According to r2SCAN+rVV10, Y,W co-doped antipolar orthorhombic Pbca HfO₂ with 12.5% Y and 6.25% W on the cation sites (zero external stress, random alloy modelled by one Hf₂₆Y₄W₂O₆₄ SQS) has an effective coordination of Y atoms of 6.8, a mean Y bond length of 2.262 Å, an effective coordination of Hf atoms of 6.7, a mean Hf bond length of 2.132 Å, an effective coordination of W atoms of 6.2 and a mean W bond length of 1.964 Å.

At the r2SCAN+rVV10 level, (Y,Mo)-codoped HfO₂ in the non-polar Pbcn phase, with Y on 6.25% and Mo on 3.12% of cation sites (zero external stress, random alloy modelled by one Hf₂₉Y₂MoO₆₄ SQS) shows an effective coordination of Y atoms of 5.8, a mean Y bond length of 2.220 Å, an effective coordination of Hf atoms of 5.8, a mean Hf bond length of 2.079 Å, an effective coordination of Mo atoms of 5.3 and a mean Mo bond length of 1.901 Å.